Q: What does r²SCAN+rVV10 with HSE06 band edges give for Fm-3m PbTe(111) on Cmcm TlI(010)?
A: The VBO (PbTe relative to TlI) is 0.909 eV and the CBO (PbTe relative to TlI) is -0.956 eV.

Q: What does r²SCAN+rVV10 with HSE06 band edges give for rhombohedral Al2O3 (01-12) covered by CsO (011), fit 3?
A: The VBO (CsO relative to Al2O3) is 5.68 eV and the CBO (CsO relative to Al2O3) is 0.715 eV.

Q: What does r²SCAN+rVV10 with HSE06 band edges give for SiGe (110) covered by Ag2ZnSnS4 (001)?
A: The VBO (Ag2ZnSnS4 relative to SiGe) is -0.286 eV and the CBO (Ag2ZnSnS4 relative to SiGe) is 0.0312 eV.

Q: What does r²SCAN+rVV10 with HSE06 band edges give for Sc2O3 (110) covered by AlInP2 (112) [zincblende (110)]?
A: The VBO (AlInP2 relative to Sc2O3) is 2.57 eV and the CBO (AlInP2 relative to Sc2O3) is -0.931 eV.

Q: What does r²SCAN+rVV10 with HSE06 band edges give for CuInSe2 (110) covered by rhombohedral CuAlO2 (01-12)?
A: The VBO (CuAlO2 relative to CuInSe2) is -0.998 eV and the CBO (CuAlO2 relative to CuInSe2) is 1.76 eV.

Task: estimate the r²SCAN+rVV10 with HSE06 band edges result for CaZrO3 (001) covered by LaScO3 (001).
Answer: VBO (LaScO3 relative to CaZrO3) 0.350 eV and CBO (LaScO3 relative to CaZrO3) 0.556 eV

Q: What does r²SCAN+rVV10 with HSE06 band edges give for LiI (100) covered by MoSe2 (0001)?
A: The VBO (MoSe2 relative to LiI) is 0.827 eV and the CBO (MoSe2 relative to LiI) is -2.74 eV.

Task: estimate the r²SCAN+rVV10 with HSE06 band edges result for Fm-3m CaO(100) on P63/mmc InSe(0001).
Answer: VBO (CaO relative to InSe) 0.126 eV and CBO (CaO relative to InSe) 4.32 eV

Task: estimate the r²SCAN+rVV10 with HSE06 band edges result for rhombohedral LaAlO3 (01-12) covered by t-ZrO2 (100).
Answer: VBO (ZrO2 relative to LaAlO3) -1.01 eV and CBO (ZrO2 relative to LaAlO3) -0.564 eV

Q: What does r²SCAN+rVV10 with HSE06 band edges give for KYS2 (0001) covered by SrO2 (001)?
A: The VBO (SrO2 relative to KYS2) is -3.35 eV and the CBO (SrO2 relative to KYS2) is -1.90 eV.

Q: What does r²SCAN+rVV10 with HSE06 band edges give for I4/mmm Ca4P2O(110) on Fm-3m SrF2(110)?
A: The VBO (Ca4P2O relative to SrF2) is 6.24 eV and the CBO (Ca4P2O relative to SrF2) is -0.799 eV.

Task: estimate the r²SCAN+rVV10 with HSE06 band edges result for MgBr2 (0001) covered by AlP (110).
Answer: VBO (AlP relative to MgBr2) 1.70 eV and CBO (AlP relative to MgBr2) -1.49 eV

Q: What does r²SCAN+rVV10 with HSE06 band edges give for MgTiO3 (01-12) covered by SeO2 (100)?
A: The VBO (SeO2 relative to MgTiO3) is -0.00547 eV and the CBO (SeO2 relative to MgTiO3) is -0.255 eV.

Q: What does r²SCAN+rVV10 with HSE06 band edges give for P-3m1 MgBe2N2(10-11) on Fd-3m Ge(100), fit 3?
A: The VBO (MgBe2N2 relative to Ge) is -1.05 eV and the CBO (MgBe2N2 relative to Ge) is 3.71 eV.

Task: estimate the r²SCAN+rVV10 with HSE06 band edges result for Ba2BiSbO6 (10-14) covered by ZnCN2 (110).
Answer: VBO (ZnCN2 relative to Ba2BiSbO6) -1.28 eV and CBO (ZnCN2 relative to Ba2BiSbO6) 0.939 eV

Task: estimate the r²SCAN+rVV10 with HSE06 band edges result for hexagonal MoS2 (0001) covered by tetragonal PbTiO3 (100).
Answer: VBO (PbTiO3 relative to MoS2) -0.248 eV and CBO (PbTiO3 relative to MoS2) 1.16 eV

Task: estimate the r²SCAN+rVV10 with HSE06 band edges result for rhombohedral Al2O3 (0001) covered by NaInSe2 (01-12).
Answer: VBO (NaInSe2 relative to Al2O3) 1.51 eV and CBO (NaInSe2 relative to Al2O3) -4.91 eV

Q: What does r²SCAN+rVV10 with HSE06 band edges give for MoSe2 (0001) covered by KSmS2 (10-14) (remark: 4f levels left out)?
A: The VBO (KSmS2 relative to MoSe2) is -0.0749 eV and the CBO (KSmS2 relative to MoSe2) is 1.61 eV.

Task: estimate the r²SCAN+rVV10 with HSE06 band edges result for GaP (110) covered by Ba2SnO4 (001).
Answer: VBO (Ba2SnO4 relative to GaP) -1.36 eV and CBO (Ba2SnO4 relative to GaP) 0.848 eV

Q: What does r²SCAN+rVV10 with HSE06 band edges give for La2TiO5 (100) covered by SrMoO4 (001)?
A: The VBO (SrMoO4 relative to La2TiO5) is -1.34 eV and the CBO (SrMoO4 relative to La2TiO5) is -1.26 eV.

Task: estimate the r²SCAN+rVV10 with HSE06 band edges result for Bi2GeTe4 (0001) covered by cubic ZnS (110).
Answer: VBO (ZnS relative to Bi2GeTe4) -1.34 eV and CBO (ZnS relative to Bi2GeTe4) 1.72 eV

Q: What does r²SCAN+rVV10 with HSE06 band edges give for TaON (100) covered by CaMoO4 (001)?
A: The VBO (CaMoO4 relative to TaON) is -2.07 eV and the CBO (CaMoO4 relative to TaON) is -0.324 eV.

Task: estimate the r²SCAN+rVV10 with HSE06 band edges result for monoclinic HfO2 (10-1) covered by KI (110).
Answer: VBO (KI relative to HfO2) 1.60 eV and CBO (KI relative to HfO2) 0.646 eV

Q: What does r²SCAN+rVV10 with HSE06 band edges give for Fm-3m BaTe(100) on P41212 SiO2(001)?
A: The VBO (BaTe relative to SiO2) is 4.05 eV and the CBO (BaTe relative to SiO2) is -1.47 eV.